GGA-PBE gives HfZrO$_{4}$ (hafnium zirconate) (Pc) a lattice constant a of 5.166 Å, a lattice constant b of 5.217 Å, a lattice constant c of 5.351 Å and a β of the conventional cell of 99.66 °. GGA-PBEsol predicts that substitutional Li (Li$_{\mathrm{C}}$) in a sheet of C (carbon) (3.12% Li doping) (remark: doubtful: the moment doesn't fit the electron count, so bands are partly filled on this k-mesh) has a net spin moment of the cell of 1.445 μB and a largest spin moment on one atom of 0.246 μB.